{"compound": "anatase TiO2", "system": "nitrogen-nitrogen pair (NO–NO), most favourable atomic arrangement for each defect charge", "method": "HSE06", "remark": "an unsure charge correction; its two charges lie on unlike sites or axes; not checked against measurements", "transition level above the valence band top at a hydrostatic volume change of +1.5% (+4/+2) [eV]": 2.568, "transition level above the valence band top at +2% biaxial strain in the (001) plane (+4/+2) [eV]": 2.678, "transition level above the valence band top at +1% strain under uniaxial stress along [100] in the most favourable orientation (+4/+2) [eV]": 2.485}